## amorphous InGaZnO4 with a low mass density of 5.53 g cm⁻³, O atom (bonded to 1 Ga and 2 Zn at 1.83 to 1.91 Å), defect-free, quenched sample 3
HSE06 on r2SCAN geometries results
remark: such values missed their lab check; a learned potential made the glass
quadrupole coupling C_Q of ¹⁷O: 4.83 MHz

## amorphous In-Ga-Zn oxide (In:Ga:Zn = 4:1:1), O atom (bonded to 3 In at 2.05 to 2.14 Å), defect-free, quenched sample 4
HSE06 on r2SCAN geometries results
remark: such values missed their lab check; a learned potential made the glass
quadrupole coupling C_Q of ¹⁷O: 2.34 MHz

## amorphous 1:3:2 indium-gallium-zinc oxide, O atom (bonded to 1 In, 1 Ga and 2 Zn; 2.18 Å from the defect) at interstitial H (charge -1; as a hydroxyl; nearest metals Zn at 2.4 Å, Zn at 2.5 Å, Zn at 2.8 Å, In at 2.9 Å and Ga at 2.9 Å)
DFT (r2SCAN) results
remark: such values missed their lab check; a learned potential made the glass; metals trap two of the electrons, and in HSE06 such forms are almost never as stable as charge +1
quadrupole coupling C_Q of ¹⁷O: 4.78 MHz
field-gradient asymmetry η: 0.16

## amorphous In-Ga-Zn oxide (In:Ga:Zn = 2:1:1), O atom (neighbours Zn at 1.86 Å (which has 4 O), In at 2.09 Å (5 O), In at 2.11 Å (6 O); 3.68 Å from the defect) at interstitial H (charge -1; as H on metal; nearest metals In at 1.8 Å, Ga at 2.4 Å, In at 2.6 Å, In at 3.2 Å and Zn at 3.4 Å)
HSE06 on r2SCAN geometries results
remark: such values missed their lab check; a learned potential made the glass; usually not the lowest form at this charge; includes a lasting rearrangement of the glass
quadrupole coupling C_Q of ¹⁷O: 4.94 MHz
field-gradient asymmetry η: 0.59

## amorphous 4:2:3 indium-gallium-zinc oxide, O atom (bonded to 1 In and 3 Zn; 3.19 Å from the defect) at an O vacancy holding two H (charge +2; as one H on metal and a hydroxyl; the missing O was bonded to 2 In and 2 Ga; nearest metals Ga at 1.8 Å, Ga at 2.2 Å, In at 2.4 Å, In at 2.5 Å and Zn at 3.5 Å)
LAK on r2SCAN geometries results
remark: such values missed their lab check; a learned potential made the glass
quadrupole coupling C_Q of ¹⁷O: -2.09 MHz

## amorphous In-Ga-Zn oxide (In:Ga:Zn = 1:3:6), O atom (of a hydroxyl; neighbours Ga at 2.01 Å (which has 4 O), Zn at 2.07 Å (4 O), In at 2.27 Å (5 O); H at 1.013 Å; 1.01 Å from the defect) at interstitial H (charge +1; as a hydroxyl; nearest metals Ga at 2.4 Å, In at 2.6 Å, In at 2.6 Å, Zn at 2.7 Å and Zn at 2.9 Å)
DFT (r2SCAN) results
remark: such values missed their lab check; a learned potential made the glass; the sign means little, as η is near 1
quadrupole coupling C_Q of ¹⁷O: 3.88 MHz
field-gradient asymmetry η: 0.92

## amorphous 2:2:1 indium-gallium-zinc oxide, O atom (bonded to 1 In, 2 Ga and 1 Zn at 1.90 to 2.13 Å), defect-free, quenched sample 8
r2SCAN with semicore states results
remark: such values missed their lab check; a learned potential made the glass
quadrupole coupling C_Q of ¹⁷O: 2.13 MHz

## amorphous 2:1:3 indium-gallium-zinc oxide, O atom (bonded to 3 In; to 3 In and 1 Zn without the defect; 2.50 Å from the defect) at interstitial H (charge +1; as a hydroxyl; nearest metals Zn at 2.4 Å, Zn at 2.4 Å, In at 2.7 Å, In at 2.8 Å and In at 2.8 Å)
LAK on r2SCAN geometries results
remark: such values missed their lab check; a learned potential made the glass
quadrupole coupling C_Q of ¹⁷O: 2.50 MHz

## amorphous 10:1:1 indium-gallium-zinc oxide, O atom (bonded to 3 In; 2.79 Å from the defect) at an O vacancy (charge +2; the missing O was bonded to 4 In; nearest metals In at 2.1 Å, In at 2.4 Å, In at 2.6 Å, In at 2.6 Å and Zn at 3.4 Å)
LAK on r2SCAN geometries results
remark: such values missed their lab check; a learned potential made the glass
quadrupole coupling C_Q of ¹⁷O: 4.30 MHz

## amorphous 1:2:1 indium-gallium-zinc oxide, O atom (bonded to 1 In, 2 Ga and 1 Zn; 2.72 Å from the defect) at interstitial H (charge +1; as a hydroxyl; nearest metals Ga at 2.5 Å, In at 2.7 Å, Zn at 2.7 Å, In at 2.9 Å and Ga at 2.9 Å)
DFT (r2SCAN) results
remark: such values missed their lab check; a learned potential made the glass
quadrupole coupling C_Q of ¹⁷O: 4.54 MHz
field-gradient asymmetry η: 0.35

## amorphous 1:1:2 indium-gallium-zinc oxide, O atom (bonded to 3 In and 1 Zn; 3.08 Å from the defect) at an O vacancy (charge 0; the missing O was bonded to 1 In and 2 Zn; nearest metals In at 1.8 Å, Zn at 1.8 Å, Zn at 2.2 Å, Zn at 2.8 Å and In at 3.4 Å)
DFT (r2SCAN) results
remark: such values missed their lab check; a learned potential made the glass
quadrupole coupling C_Q of ¹⁷O: 4.13 MHz
field-gradient asymmetry η: 0.50

## amorphous In-Zn oxide (In:Zn = 1:3), O atom (bonded to 4 Zn; 3.10 Å from the defect) at an O vacancy holding one H (charge +1; as H on metal; the missing O was bonded to 1 In and 3 Zn; nearest metals Zn at 1.9 Å, Zn at 1.9 Å, Zn at 2.5 Å, In at 2.7 Å and In at 3.3 Å)
LAK on r2SCAN geometries results
remark: such values missed their lab check; a learned potential made the glass; the structure isn't a minimum in HSE06
quadrupole coupling C_Q of ¹⁷O: 1.40 MHz

## amorphous In-Ga oxide (In:Ga = 3:1), O atom (bonded to 2 In and 1 Ga; 2.77 Å from the defect) at an O vacancy holding one H (charge +1; as H on metal; the missing O was bonded to 1 In and 2 Ga; nearest metals Ga at 1.7 Å, In at 2.2 Å, Ga at 2.4 Å, Ga at 2.7 Å and Ga at 3.5 Å)
HSE06 on r2SCAN geometries results
remark: such values missed their lab check; a learned potential made the glass
quadrupole coupling C_Q of ¹⁷O: 5.53 MHz

## amorphous In-Ga-O with In:Ga = 1:1, O atom (bonded to 2 In and 1 Ga; 2.86 Å from the defect) at an O vacancy holding one H (charge -1; as H on metal; the missing O was bonded to 3 In; nearest metals In at 1.6 Å, In at 2.1 Å, Ga at 3.1 Å, In at 3.5 Å and In at 3.6 Å)
DFT (r2SCAN) results
remark: such values missed their lab check; a learned potential made the glass; it may ionize in a larger cell; metals trap two of the electrons, and in HSE06 such forms are almost never as stable as charge +1
quadrupole coupling C_Q of ¹⁷O: 5.04 MHz
field-gradient asymmetry η: 0.57

## amorphous In-Zn-O with In:Zn = 1:1, O atom (bonded to 3 In and 1 Zn; 2.69 Å from the defect) at interstitial H (charge +1; as a hydroxyl; nearest metals In at 2.5 Å, In at 2.7 Å, In at 2.7 Å, Zn at 2.8 Å and Zn at 2.9 Å)
LAK on r2SCAN geometries results
remark: such values missed their lab check; a learned potential made the glass; includes a lasting rearrangement of the glass
quadrupole coupling C_Q of ¹⁷O: 2.00 MHz

## amorphous Ga-Zn oxide (Ga:Zn = 1:2), O atom (bonded to 4 Zn; 3.15 Å from the defect) at an O vacancy holding two H (charge +2; as one H on metal and a hydroxyl; the missing O was bonded to 2 Ga and 1 Zn; nearest metals Ga at 1.8 Å, Ga at 1.9 Å, Zn at 2.3 Å, Zn at 2.7 Å and Zn at 3.6 Å)
LAK on r2SCAN geometries results
remark: such values missed their lab check; a learned potential made the glass
quadrupole coupling C_Q of ¹⁷O: -1.90 MHz

## amorphous In-Ga-Zn oxide (In:Ga:Zn = 3:1:1), O atom (bonded to 1 In, 1 Ga and 1 Zn; 2.17 Å from the defect) at interstitial H (charge +1; as a hydroxyl; nearest metals In at 2.6 Å, Zn at 2.7 Å, In at 2.7 Å, Ga at 2.7 Å and In at 2.8 Å)
HSE06 on r2SCAN geometries results
remark: such values missed their lab check; a learned potential made the glass
quadrupole coupling C_Q of ¹⁷O: 3.43 MHz

## amorphous 5:1:3 indium-gallium-zinc oxide, O atom (neighbours In at 2.07 Å (which has 5 O), In at 2.12 Å (6 O), In at 2.23 Å (5 O), In at 2.28 Å (5 O); 2.43 Å from the defect) at an O vacancy (charge +2; the missing O was bonded to 3 In; nearest metals In at 2.1 Å, In at 2.4 Å, In at 2.5 Å, Ga at 3.1 Å and Zn at 3.5 Å)
DFT (r2SCAN) results
remark: such values missed their lab check; a learned potential made the glass; the sign means little, as η is near 1
quadrupole coupling C_Q of ¹⁷O: 1.64 MHz
field-gradient asymmetry η: 0.85

## In2O3 (amorphous), O atom (bonded to 4 In; 2.92 Å from the defect) at an O vacancy holding one H (charge +1; as H on metal; the missing O was bonded to 3 In; nearest metals In at 2.1 Å, In at 2.3 Å, In at 3.1 Å, In at 3.7 Å and In at 3.9 Å)
LAK on r2SCAN geometries results
remark: such values missed their lab check; a learned potential made the glass; includes a lasting rearrangement of the glass
quadrupole coupling C_Q of ¹⁷O: -3.10 MHz

## amorphous In-Ga oxide (In:Ga = 1:2), O atom (neighbours Ga at 1.81 Å (which has 4 O), In at 2.10 Å (6 O), In at 2.11 Å (6 O); 3.83 Å from the defect) at an O vacancy (charge +2; the missing O was bonded to 1 In and 2 Ga; nearest metals Ga at 1.8 Å, Ga at 2.2 Å, In at 2.7 Å, Ga at 3.5 Å and Ga at 3.5 Å)
HSE06 on r2SCAN geometries results
remark: such values missed their lab check; a learned potential made the glass; includes a lasting rearrangement of the glass
quadrupole coupling C_Q of ¹⁷O: 6.15 MHz
field-gradient asymmetry η: 0.54

## amorphous In-Ga-Zn oxide (In:Ga:Zn = 3:1:2), O atom (bonded to 1 In, 1 Ga and 2 Zn; to 1 In, 1 Ga and 1 Zn without the defect; 2.77 Å from the defect) at an O vacancy holding two H (charge +2; as one H on metal and a hydroxyl; the missing O was bonded to 1 In, 1 Ga and 2 Zn; nearest metals Zn at 1.7 Å, Ga at 2.0 Å, Zn at 2.1 Å, In at 3.0 Å and Ga at 3.4 Å)
LAK on r2SCAN geometries results
remark: such values missed their lab check; a learned potential made the glass; includes a lasting rearrangement of the glass
quadrupole coupling C_Q of ¹⁷O: -2.40 MHz

## amorphous Ga-Zn oxide (Ga:Zn = 1:1), O atom (bonded to 1 Ga and 3 Zn; 3.93 Å from the defect) at interstitial H (charge -1; as a hydroxyl; nearest metals Ga at 2.2 Å, Ga at 2.4 Å, Zn at 2.4 Å, Zn at 2.6 Å and Zn at 2.7 Å)
LAK on r2SCAN geometries results
remark: such values missed their lab check; a learned potential made the glass; metals trap two of the electrons, and in HSE06 such forms are almost never as stable as charge +1; includes a lasting rearrangement of the glass
quadrupole coupling C_Q of ¹⁷O: -1.97 MHz

## amorphous In-Ga-Zn oxide (In:Ga:Zn = 2:3:1), O atom (bonded to 3 In and 1 Zn; 2.85 Å from the defect) at an O vacancy holding one H (charge -1; as H on metal; the missing O was bonded to 1 In and 2 Ga; nearest metals Ga at 2.0 Å, In at 2.1 Å, Ga at 2.2 Å, Ga at 2.6 Å and Ga at 3.4 Å)
HSE06 on r2SCAN geometries results
remark: such values missed their lab check; a learned potential made the glass; it may ionize in a larger cell; metals trap two of the electrons, and in HSE06 such forms are almost never as stable as charge +1
quadrupole coupling C_Q of ¹⁷O: -1.19 MHz